Computed values

At the r2SCAN+rVV10 level, Cl$_2$I$_2$PbTl$_2$ [No. 139] shows a conduction-band effective mass of 0.52 m₀.
According to r2SCAN+rVV10, C$_{21}$H$_{15}$NS [No. 2] has a conduction-band effective mass of 3.30 m₀.
According to r2SCAN+U+rVV10, Cl$_8$Fe$_2$RbTl [No. 12] has a conduction-band effective mass of 48.00 m₀.
According to r2SCAN+rVV10, sodium tetrabromoaluminate (NaAlBr$_4$) [No. 62] has a conduction-band effective mass of 0.37 m₀.
According to r2SCAN+rVV10, BaSnTe2 [P21/c] has a conduction-band effective mass of 0.38 m₀.
According to DFT (r2SCAN), Au$_2$ORb$_4$ [No. 139] has a conduction-band effective mass of 0.55 m₀.
According to r2SCAN+rVV10, AgBr$_8$Cd$_2$Cs$_3$ [No. 164] has a conduction-band effective mass of 0.37 m₀.
According to r2SCAN+rVV10, C$_{13}$H$_{18}$N$_2$O$_4$ [No. 9] has a conduction-band effective mass of 13.00 m₀.
According to DFT (r2SCAN), Tl2Ca2PuO6 [C2/m] has a conduction-band effective mass of 3.20 m₀.
According to DFT (r2SCAN), MgO$_4$Sc$_2$ [No. 227] has a conduction-band effective mass of 0.97 m₀.
According to DFT (r2SCAN), ZnGeTeO6 [P-31c] has a conduction-band effective mass of 0.29 m₀.
At the DFT (r2SCAN) level, Na8GeSi6O18 [R-3m] shows a conduction-band effective mass of 0.49 m₀.
According to r2SCAN+rVV10, Cs$_2$Np$_2$Se$_6$Zr [No. 12] has a conduction-band effective mass of 0.44 m₀.
At the r2SCAN+rVV10 level, As$_2$Cs$_2$InK [No. 72] shows a conduction-band effective mass of 0.19 m₀.
According to r2SCAN+rVV10, CaCuPmSe$_3$ [No. 11] has a conduction-band effective mass of 0.48 m₀.
According to r2SCAN+rVV10, Cl$_6$CsNbRb [No. 163] has a conduction-band effective mass of 14.00 m₀.
At the r2SCAN+rVV10 level, Ce$_3$Cs$_4$S$_8$Y [No. 166] shows a conduction-band effective mass of 0.66 m₀.
According to DFT (r2SCAN), IK$_2$NdO$_6$ [No. 225] has a conduction-band effective mass of 0.48 m₀.
According to r2SCAN+rVV10, C12H14N4O5 [P-1] has a conduction-band effective mass of 15.00 m₀.
At the DFT (r2SCAN) level, Cu$_2$La$_2$O$_6$Sr [No. 139] shows a conduction-band effective mass of 1.30 m₀.
According to r2SCAN+U+rVV10, CrI$_4$Mn [No. 12] has a conduction-band effective mass of 0.90 m₀.
At the r2SCAN+rVV10 level, AlCdSSb [No. 160] shows a conduction-band effective mass of 0.18 m₀.
According to DFT (r2SCAN), CeO$_4$Rb$_2$Sr [No. 10] has a conduction-band effective mass of 36.00 m₀.
At the DFT (r2SCAN) level, Cs2HPO3 [Pnma] shows a conduction-band effective mass of 1.70 m₀.